Computed values

| Compound | Symmetry | Case | experiment | Theory | Result |
|---|---|---|---|---|---|
| CoPtSi2 | P4mm | - | - | PBEsol | ρ 10.15 g/cm^3; average nearest-neighbour interatomic distance 2.337 Å; lattice parameter a 3.194 Å; length of lattice vector c 4.974 Å; average distance from Pt to its 6 nearest neighbors 2.469 Å |
| Hf2Co4SiGe | P4/mmm | 1/1 superlattice | - | LDA | formation energy from the elements -0.4 eV atom⁻¹ |
| TiWAlC | P63mc | - | - | PBEsol | DOS near EF (about ±0.4 eV) 0.407 states/eV per atom |
| SnSSe | - | two-dimensional structure, two monolayers in the same orientation, selenium above tin | - | r2SCAN+D3(BJ) | lattice parameter a 3.740 Å; average nearest-neighbour interatomic distance 2.626 Å; thickness between the outermost atoms 9.243 Å; spacing d between monolayer centers in the bilayer 6.205 Å |
| Cd2MgZnTe4 | I-4 | 1 + 1 superlattice | - | PBEsol | formation energy from the elements -0.5 eV atom⁻¹ |
| SrO2 | I4/mmm | - | formation enthalpy = -641.42 kJ/mol (298 K) | SevenNet-0 (machine-learned potential) | formation energy from the elements -1.9 eV atom⁻¹ |
| NbMoSe2S2 | P3m1 | 4/4 superlattice | - | PBE+D3(BJ) | DOS near EF (about ±0.4 eV) 0.400 states/eV per atom |
| Ga4P2SbAs | Cm | 1/1 superlattice | - | GFN1-xTB (tight binding) | V/N 24 Å³ per atom |